Relaxed structures from a DFT study of these cases:
- an O vacancy with 2 N in place of 2 O beside it near the interface of amorphous HfO2 on amorphous In2O3
- an O vacancy near the interface of amorphous HfO2 on amorphous In2O3

They can include metastable forms and reference structures, such as a clean host or a free molecule. Learned potentials proposed many of the starting structures, and made any amorphous part.

A periodic cell (Hf40In52O158), relaxed in r2SCAN:
250
Lattice="11 0 0 0 11 0 0 0 26.2338" pbc="T T T"
O 10.927 9.516 0.013
Hf 5.41 5.604 0.132
O 9.464 7.167 0.143
O 10.891 4.579 0.344
O 3.689 6.613 0.334
O 5.837 9.643 0.272
O 1.058 0.876 0.531
In 9.778 0.23 0.587
O 7.688 0.911 0.739
In 1.661 5.703 0.725
O 2.612 3.726 0.967
O 2.775 9.741 1.169
In 5.658 0.468 1.402
In 0.662 2.914 1.362
O 6.287 7.317 1.417
In 4.301 8.361 1.386
O 8.589 9.332 1.473
O 3.703 1.348 1.577
O 9.843 1.978 1.87
O 5.388 4.76 1.938
In 10.621 8.367 1.861
In 7.892 2.911 1.974
O 1.42 7.316 2.112
In 2.068 0.206 2.495
O 6.037 2.157 2.604
In 4.136 3.163 2.653
O 0.898 4.768 2.821
O 0.116 10.217 3.03
O 8.097 4.757 3.074
In 7.458 9.305 3.192
O 5.555 10.235 3.179
O 1.248 1.988 3.261
In 6.203 6.098 3.333
O 4.245 7.471 3.348
In 10.059 5.389 3.576
O 9.906 7.484 3.651
In 2.308 6.479 3.766
In 10.188 1.466 3.935
O 8.166 2.045 4.032
O 3.417 4.563 4.133
O 7.043 7.686 4.326
O 2.625 10.575 4.484
In 6.271 0.991 4.566
O 4.276 2.035 4.612
In 1.522 3.611 4.599
O 10.338 3.499 4.823
In 4.21 9.062 4.809
O 7.88 10.481 4.856
In 0.728 9.595 5.006
In 8.011 3.794 5.215
O 2.212 8.07 5.215
O 6.214 5.118 5.301
O 1.188 5.614 5.471
In 8.797 7.609 5.508
O 10.677 0.486 5.686
O 9.102 5.574 5.666
In 4.678 3.728 5.821
In 3.172 0.873 6.125
O 5.06 10.696 6.104
O 6.609 2.496 6.186
O 1.8 2.542 6.365
O 10.278 8.869 6.417
O 4.558 7.906 6.607
In 8.956 10.572 6.623
In 10.689 4.796 6.801
In 2.593 6.701 6.872
O 7.503 7.883 7.119
In 5.932 6.325 7.154
O 4.096 5.18 7.281
In 0.339 1.579 7.536
O 4.149 2.342 7.504
O 1.861 10.864 7.602
O 9.823 3.094 7.698
In 5.687 9.369 7.796
In 6.011 1.479 7.909
O 1.476 4.946 8.016
O 7.371 10.828 8.036
O 1.528 7.675 8.34
O 10.111 0.09 8.392
In 0.38 9.357 8.534
In 2.917 3.616 8.623
O 7.112 5.162 8.64
O 9.755 5.859 8.571
In 8.135 7.187 9.048
O 4.703 10.921 9.007
O 5.936 7.711 9.089
O 1.531 2.052 9.406
In 9.029 3.939 9.456
In 0.64 6.146 9.456
In 2.689 0.227 9.615
O 9.529 8.763 9.551
O 6.372 2.379 9.744
In 8.604 10.806 9.909
In 5.962 4.4 10.225
O 3.842 4.308 10.356
O 1.374 9.848 10.445
O 9.256 1.87 10.548
O 0.044 4.362 10.543
In 5.545 0.775 10.874
O 6.719 10.006 10.854
In 0.26 2.301 11.108
In 5.7 8.026 11.122
O 0.433 7.082 11.239
O 7.929 7.305 11.228
O 3.635 7.49 11.24
O 7.947 4.304 11.309
O 3.577 1.071 11.4
In 9.734 8.233 11.675
O 5.771 5.876 11.759
O 9.161 10.274 11.918
In 1.977 8.467 11.967
In 3.726 5.556 12.107
In 8.288 2.539 12.438
O 6.709 1.187 12.518
In 0.049 5.267 12.504
O 0.941 1.205 12.81
In 7.655 5.871 12.784
O 10.31 3.369 12.869
In 3.121 2.133 13.105
O 1.906 5.955 13.137
O 5.923 8.655 13.144
In 7.281 10.258 13.079
O 4.384 3.798 13.288
O 0.191 8.765 13.272
O 9.621 6.575 13.395
In 10.427 10.695 13.502
O 3.139 9.074 13.624
O 9.239 1.375 14.038
O 1.713 3.512 14.06
O 7.231 3.434 14.185
O 4.123 6.188 14.477
O 8.824 9.298 14.46
Hf 0.196 2.345 14.584
O 6.756 5.962 14.657
Hf 4.696 8.184 14.662
O 3.619 1.082 14.805
Hf 5.481 4.297 14.917
O 6.914 0.301 15.121
Hf 2.323 5.297 15.055
Hf 10.446 7.752 15.058
In 2.349 10.334 15.083
O 0.474 0.295 15.258
O 9.754 3.436 15.46
Hf 8.04 2.175 15.648
O 0.389 5.683 15.644
O 1.277 8.357 15.615
O 6.47 8.459 15.75
O 4.306 9.8 15.867
O 3.404 3.872 16.037
Hf 5.093 0.612 16.185
O 9.048 6.533 16.226
O 5.996 2.603 16.308
Hf 8.03 9.903 16.293
O 0.919 2.347 16.631
Hf 7.081 6.762 16.566
O 9.118 0.653 16.677
O 9.979 9.085 16.688
O 5.684 5.256 16.782
O 3.76 7.537 16.771
Hf 9.883 4.797 16.863
O 2.773 6.429 16.892
O 8.223 3.478 17.322
O 1.959 10.381 17.293
Hf 0.083 0.471 17.487
Hf 1.988 8.309 17.512
Hf 2.728 2.774 17.591
O 6.459 10.783 17.569
O 3.792 1.082 17.711
O 7.793 8.419 17.854
Hf 6.407 3.986 18.1
O 0.446 7.135 18.169
O 7.525 5.747 18.372
O 4.497 3.419 18.517
O 10.781 4.459 18.622
Hf 9.84 8.536 18.67
O 1.44 1.44 18.941
O 10.015 1.521 19.03
O 0.246 9.895 18.963
Hf 6.617 9.694 19.195
O 8.651 10.145 19.327
Hf 2.809 10.948 19.309
O 2.091 3.826 19.369
O 2.893 8.838 19.355
O 5.771 7.9 19.471
Hf 1.167 5.804 19.561
O 3.204 6.053 19.744
O 4.817 10.607 19.815
Hf 0.201 2.878 20.009
O 9.146 7.154 19.97
O 6.092 4.571 20.137
Hf 7.156 6.483 20.219
Hf 8.681 0.87 20.413
O 6.993 1.994 20.36
Hf 4.02 3.783 20.417
O 3.56 1.714 20.639
Hf 4.034 7.57 20.581
O 0.637 7.426 20.732
O 6.977 10.497 21.144
O 9.467 2.664 21.23
O 0.226 4.91 21.153
Hf 5.379 0.887 21.302
O 1.923 10.662 21.266
O 8.293 5.293 21.482
O 5.507 6.645 21.637
Hf 7.331 3.574 21.806
O 1.003 2.463 21.915
O 3.071 4.686 21.949
Hf 9.893 6.623 21.863
O 7.754 7.848 21.94
Hf 1.145 8.948 21.929
O 5.233 2.924 22.051
O 9.356 0.178 22.166
O 2.943 7.95 22.257
O 10.147 8.625 22.568
O 4.336 0.018 22.725
Hf 2.404 1.095 22.809
Hf 8.105 9.662 22.911
Hf 1.242 4.481 23.048
Hf 10.166 1.856 23.235
O 8.064 2.56 23.336
O 6.451 4.687 23.289
O 0.547 6.463 23.253
Hf 6.703 6.717 23.377
Hf 4.383 4.392 23.562
O 6.914 0.147 23.791
O 0.753 0.63 23.771
O 2.881 2.842 23.797
O 9.031 6.45 23.803
O 10.588 3.74 23.916
O 1.298 9.015 23.945
O 6.397 8.658 24.097
O 4.741 6.361 24.173
Hf 2.781 7.288 24.319
O 2.522 5.227 24.444
Hf 5.101 10.375 24.575
Hf 10.505 7.935 24.7
O 3.132 0.46 24.811
O 8.798 9.194 24.77
O 9.381 1.195 24.999
Hf 7.416 1.795 25.108
O 3.633 8.968 25.05
In 9.244 5.014 25.421
O 7.065 6.385 25.445
O 4.88 3.881 25.459
O 5.434 1.216 25.559
Hf 1.822 10.175 25.648
O 1.231 7.293 25.657
In 3.463 2.288 25.861
O 7.837 3.607 26.126
Hf 7.532 8.278 26.174
